Calculated properties

Calculations on AgPSe2 [C2/m] with MACE-MPA-0 (machine-learned potential) (remark: doubtful: it relaxed to a cell whose proportions differ from the given one's by over 8%; without LO-TO splitting) yield a highest phonon wavenumber at q = 0 (without LO–TO splitting) of 288 cm^-1.

With PET-MAD-S 1.6 (machine-learned potential), we obtain for MoZrCSi [R3m] (remark: without LO-TO splitting) a highest phonon wavenumber at q = 0 (without LO–TO splitting) of 623 cm^-1.